First-principles data

Q: What does GFN1-xTB (tight binding) give for W3SnS4Se4 (space group Pmm2) (remark: doubtful: it relaxed to a cell whose proportions differ from the given one's by over 8%)?
A: The bulk modulus K is 55 GPa.

Task: estimate the PBE+D3(BJ) result for rock-salt CdSe (Pmmn before relaxation).
Answer: bulk modulus K 69 GPa
Measurements on it find a bulk modulus of 74 GPa (6-coordinate, high-pressure phase).